## Au$_2$La$_3$Sb$_3$ [P6$_3$/mmc]
r2SCAN+rVV10 results
real part ε$_1$ of the complex permittivity for 633 nm light: 6.5
imaginary part of the relative permittivity at 633 nm: 20

## Cu$_5$ZrY$_4$ [P4/mmm]
r²SCAN results
imaginary part of the interband dielectric function at 0.5 eV: 84
imaginary part of the interband dielectric function at 0.75 eV: 53
imaginary part of the interband dielectric function at 1 eV: 33
imaginary part of the interband dielectric function at 1.25 eV: 17
imaginary part of the interband dielectric function at 1.5 eV: 9.6
imaginary part of the interband dielectric function at 2 eV: 7.6

## KCO$_2$N$_6$ [P$\bar{1}$]
r²SCAN results
mean Bader atomic volume of potassium: 20.4 Å^3
mean Bader atomic volume of carbon: 6.9 Å^3
mean Bader atomic volume of oxygen: 15.9 Å^3
mean Bader atomic volume of nitrogen: 11.6 Å^3

## In$_2$Pd$_3$Y [P$\bar{3}$m1]
r²SCAN results
Drude plasma frequency: 5.00 eV
rms Fermi velocity ⟨v_F²⟩^(1/2): 6.46 ×10⁵ m/s
ρ$_{0λ}$ product: 13.5 ×10⁻¹⁶ Ω m²
ħω_p,min: 3.99 eV
largest principal value of ω$_p$: 5.43 eV
product of bulk resistivity and mean free path (ρ$_{0λ}$) along the optimal axis: 11.6 ×10⁻¹⁶ Ω m²

## NbHfGeC [P$\bar{3}$m1]
r²SCAN results
mean Bader effective charge Q$_B$ of Hf: 1.71 e
mean Bader effective charge Q$_B$ of Nb: 1.38 e
mean Bader effective charge Q$_B$ of Ge: -1.04 e
mean Bader effective charge Q$_B$ of C: -2.05 e

## RhTl$_4$SbCl$_{12}$ [P4/mmm]
r2SCAN+rVV10 results
mean Bader effective charge Q$_B$ of Tl: 0.78 e
mean Bader effective charge Q$_B$ of Rh: 1.01 e
mean Bader effective charge Q$_B$ of Sb: 2.34 e
mean Bader effective charge Q$_B$ of Cl: -0.54 e

## TlZnRuF6 [Imma]
r²SCAN results
electron effective mass m$_n$* (density of states): 21 m0
conduction-band effective DOS at 300 K: 2.4e+21 cm^-3
ΔE to next CB (same spin): 1.20 eV
hole eff. mass: 7.3 m0
m$_{dh}$*: 14 m0
valence-band effective DOS at 300 K: 1.3e+21 cm^-3

## cadmium monosulfide [P4$_2$/mnm]
r2SCAN+rVV10 results
mean Bader atomic volume of cadmium: 21.2 Å^3
mean Bader atomic volume of sulfur: 31.4 Å^3